{"formula": "O vacancy with added H near the amorphous HfO₂/amorphous Al₂O₃ interface", "case": "0.9 angstroms inside the Al₂O₃ (amorphous) from interface 1", "xc": "TASK", "remark": "one site in one model; includes a wider rearrangement of the stack; the same calculation in HSE06 missed its lab check", "ε(+1/-1) − E_VBM, a-HfO₂ [eV]": 4.34}
{"formula": "silicon on the hafnium site near the interface of a-HfO₂ on a-SiO₂", "case": "7-coordinated site (all O) in amorphous HfO₂, 0.3 Å away from interface 2", "xc": "TASK", "remark": "one site in one model; the glass itself may hold the carrier; not converged with the cell's size; the same calculation in HSE06 missed its lab check", "ε(0/-2) − E_VBM, a-HfO₂ [eV]": 4.86}